DFT results

Compound & Space group & System & Functional & Remark & Result \\
\hline
Ge(100)-(2×1), with one H on each dimer atom & - & etch step (*Ge)2(*GeH)Ge• + Cl2(g) → (*Ge)2(*GeH)GeCl + Cl(g) (the dangling bond taking Cl from Cl2), 1.28 nm² cell & rev-vdW-DF2//r²SCAN+rVV10 & not checked against measurements; without the halogen atom's spin-orbit coupling & adsorption energy of the pre-reaction complex (negative if exothermic) -0.38 eV \\
CH$_{3}$OH* → CH$_{2}$OH* + H* on Mo(321) already carrying 9.0 × 10¹⁴ CO/cm² & - & slab cell with a surface area of 1.11 nm² & harmonic transition-state theory on RPBE//rev-vdW-DF2 & the layer has a lower arrangement that the search missed; the search may have missed a lower arrangement of the layer; any barrier to entering the layer is left out & log10 of the unblocked reaction probability per gas-surface encounter at 300 °C (no blocking by the layer) -17.9 \\
wurtzite AlN & - & Y$_{Al}$-Ti$_{Al}$ pair, charge +1, atom: Ti with 4 N at 1.88 to 1.96 Å, part of the defect & HSE06 ΔSCF on r²SCAN geometries & such values missed their lab check, which had only other elements & Ti 2p core-level binding energy shift relative to substitutional Ti on the Al site in charge state +1 -0.18 eV \\
monoclinic HfO2 & P21/c & F on O's site next to Sc on Hf's site, charge -1, spin 1/2, on the O site with 3 Hf at a mean 2.08 Å, about C1 symmetry & r²SCAN on HSE06 geometries & - & total fluorine spin population 0.01 electrons; total hafnium spin population 0.64 electrons; total oxygen spin population 0.35 electrons; total scandium spin population 0.00 electrons \\